According to optB88-vdW, wurtzite-derived ZnSiN2 has a harmonic mean of the directional hole effective masses of 1.206 mₑ.

At the r2SCAN+D3(BJ) level, SnGe2SiO8 (C2/m) (+3% biaxial strain in the (001) plane, other dimensions held) shows a harmonic mean of the directional hole effective masses of 1.472 mₑ.

According to DFT-PBE, InGa3Al2P6 (Cm, #8) (+2.4% biaxial strain parallel to (100)) has a harmonic mean of the directional hole effective masses of 0.241 mₑ, an energy relative to the unstrained structure of 12.38 meV atom⁻¹ and an average in-plane stress (σxx + σyy)/2 (tensile > 0) of 3.727 GPa.

At the rSCAN level, ZrSiC2 (R3m, #160) (+1.6% strain along [0001], no Poisson relaxation) shows a harmonic mean of the directional hole effective masses of 0.778 mₑ.

At the DFT (r2SCAN) level, GeSi3O8 (C2, #5) (+1.6% strain along [010], no Poisson relaxation) shows a harmonic mean of the directional hole effective masses of 2.398 mₑ, an energy relative to the unstrained structure of 0.322 meV atom⁻¹ and an applied uniaxial stress (σ > 0 for tension) of 0.802 GPa.

According to DFT (r2SCAN), ZrO2 (Pca2_1, #29) (+0.5% biaxial strain parallel to (001)) has a harmonic mean of the directional hole effective masses of 1.931 mₑ, an energy relative to the unstrained structure of 0.781 meV atom⁻¹ and an average in-plane stress (σxx + σyy)/2 (tensile > 0) of 2.142 GPa.

At the RPBE level, MgGeN2 (P2_1/c, #14) shows a harmonic mean of the directional hole effective masses of 0.899 mₑ.

According to DFT-PBEsol, Ti2SnSiO8 (Pmmm, #47) has a harmonic mean of the directional hole effective masses of 1.864 mₑ.